First-principles data

Task: estimate the r²SCAN result for Cu₂MgSiSe₂S₂ (space group C2).
Answer: energy of the cheapest swap of two unlike atoms 0.36 eV